DFT results

[HSE06 hybrid DFT] SrCaF2 (strontium calcium fluoride) (R-3m, no. 166), (10-10) surface plane, 11.8 Å film (remark: doubtful: it includes the strain energy of another functional's geometry): E_surf = 0.52 J/m²
[r2SCAN meta-GGA] (11-20)-oriented InAlBP3 surface (P3m1, no. 156), 9.3 Å film: E_surf = 0.42 J/m²
[DFT (PBEsol)] CaCu2Si (R-3m), (11-20) surface, 4.1 Å film: E_surf = 1.21 J/m²
[r2SCAN meta-GGA] (001)-oriented Nb surface (Cccm, no. 66), 21.6 Å film: E_surf = 2.04 J/m²; vs observed: Nb (Im-3m): mean surface energy = 2.1 J/m² (high temperature, near melting point)
[r2SCAN+SOC] (10-10)-oriented intermetallic Sc3Pt2Sn3 surface (P-62m, no. 189), 12.8 Å film (remark: doubtful: it includes the strain energy of another functional's geometry): E_surf = 1.43 J/m²
[DFT (PBEsol)] (010)-oriented intermetallic Ag2Cu7Al3 surface (Imm2, no. 44), 16.6 Å film: E_surf = 1.88 J/m²
[r2SCAN+rVV10] (001)-oriented intermetallic Pd2Al surface (Pnma, no. 62), 3.9 Å film: E_surf = 2.06 J/m²
[r2SCAN+D3(BJ)-ATM] KAgSe (P4/nmm), (100) surface, 13.3 Å film: E_surf = 0.51 J/m²
[WC] (100)-oriented intermetallic Zr2Al3 surface (Fdd2, no. 43), 11.9 Å film (remark: doubtful: it includes the strain energy of another functional's geometry): E_surf = 1.90 J/m²
[HSE06 hybrid DFT] (110)-oriented intermetallic MgTaPt2 surface (P4/mmm, no. 123), 8.1 Å film (remark: doubtful: it includes the strain energy of another functional's geometry): E_surf = 2.09 J/m²
[DFT (PBEsol)] (11-20)-oriented intermetallic CaPtZn2 surface (R3m, no. 160), 6.5 Å film: E_surf = 1.06 J/m²
[MACE-MPA-0 (machine-learned potential)] Au4In2SnSb (gold indium tin antimonide) (I4/mmm, no. 139), (100) surface plane, 14.0 Å film: E_surf = 0.32 J/m²